1. m-ZrO$_2$ ($\bar{1}$11) slab in vacuum (P21/c, 5 cation layers), with 1 × (3 O → 2 N) substitution on each surface per 44 Å² cell: r2SCAN+rVV10 (remark: not checked against measurements; the k-mesh can miss a band edge) energy from the valence band maximum to the vacuum level (average of both surfaces) 5.85 eV, electron affinity averaged over both surfaces 2.06 eV, calculated bandgap (counting any surface states) 3.79 eV